- cubic VNiSi [F4̄3m], (110) surface, film 7.8 angstroms in thickness: PBE net moment 0.00 μB per atom
- cubic Ba₂ZrRuO₆ [Fm3̄m]: LAK net moment 0.20 μB per atom
- beta-FeB [Pnma], (001) surface, 4.0 Å film: PBE net moment 1.00 μB per atom
- trigonal CoPtCu [P3m1]: PBEsol net moment 0.65 μB per atom
- rhombohedral TiGa₃O₆ [R3]: PBE net moment 0.09 μB per atom
- monoclinic Fe₂Co₂Ni [C2/m], (001) surface, film 5.5 angstroms in thickness: vdW-DF-C09 net moment 1.96 μB per atom
- Ni, (110) surface, film 11.0 angstroms in thickness: LDA net moment 0.63 μB per atom
- rutile VO₂ [P4₂/mnm]: WC net moment 0.33 μB per atom
- rhombohedral ordered Ge₀.₅Si₀.₅CrTe₃ [R3]: vdW-DF2 net moment 0.60 μB per atom
- dhcp Co, (0001) surface, film 14.1 angstroms in thickness: LDA net moment 1.62 μB per atom
- Fe3Sn, (0001) film, about 8 Å thick, with Re for the outermost Sn: WC (remark: doubtful) net moment 1.28 μB per atom
- trigonal RuCo₂ [P3̄m1], (0001) surface, film 12.2 angstroms in thickness: PBE (remark: not the ground state) net moment 1.01 μB per atom
- cubic NiO [Fm3̄m], (001) surface, film 8.4 angstroms in thickness: PBE (remark: not the ground state) net moment 0.88 μB per atom
- cubic TiCo₂Mn [Fm3̄m], (110) surface, film 4.0 angstroms in thickness: LDA net moment 0.86 μB per atom
- tetragonal Co₂Pd [I4/mmm], (110) surface, film 7.4 angstroms in thickness: PBEsol net moment 1.31 μB per atom
- orthorhombic RhCo [Pmmn], (100) surface, film 9.1 angstroms in thickness: optB88-vdW net moment 1.06 μB per atom
- tetragonal Sr₂RuSnO₆ [I4/m]: LDA (remark: not the ground state) net moment 0.20 μB per atom
- monoclinic CdNiCl₄ [C2/m], free-standing 2D crystal, number of layers: 2: PBE+U net moment 0.33 μB per atom
- NiAs-type CrSb, (112̄0) surface, film 6.0 angstroms in thickness: r2SCAN net moment 1.59 μB per atom
- TiVNb2O8 [Immm]: PBE net moment 0.21 μB per atom
- α-Fe₂O₃: HSE06 (remark: doubtful: the cells may be in different spin or electronic states, so their differences needn't come from the stated change) net moment 2.00 μB per atom [experimental value: saturation moment per atom 0.002 μB (α (hematite), in a saturating field, along perpendicular to [111], weak ferromagnetic moment of canted antiferromagnet)]
- monoclinic FeCo₂Ni₂ [C2/m], (100) surface, film 14.2 angstroms in thickness: PBEsol net moment 1.46 μB per atom
- monoclinic FeMoSi₂ [P2₁], (100) surface, film 9.3 angstroms in thickness: r2SCAN net moment 0.52 μB per atom
- PdNi [R-3m], (10-10) surface, 4.6 Å film: LDA net moment 0.57 μB per atom
- CrI₃, free-standing 2D crystal: HSE06 net moment 0.75 μB per atom
- L12 Pd3Fe [Pm-3m], (111) surface, 9.0 Å film: PBE net moment 1.06 μB per atom
- MnWO4 [P2/c], (001) surface, 7.5 Å film: PBE net moment 0.83 μB per atom
- monoclinic ordered FeGe₀.₅Si₀.₅ [P2₁]: PBE net moment 0.50 μB per atom [experimental value: FeGe0.5Si0.5 (alloy, P213): saturation moment per atom 0.1 μB (polycrystal, spontaneous moment)]
- PtCu, (11-20) film, about 10 Å thick ({110} on the underlying cubic axes), with Co for the outermost Cu: RPBE net moment 0.37 μB per atom
- rhombohedral ScCrFeCoO₆ [R3]: HSE06 net moment 0.80 μB per atom
- trigonal NiGa₂S₄ [P3̄m1], free-standing 2D crystal, number of layers: 2: r²SCAN+D3(BJ) (remark: not the ground state) net moment 0.29 μB per atom
- CoCl2 [P-3m1], sheet, 1 layer: rev-vdW-DF2 net moment 1.00 μB per atom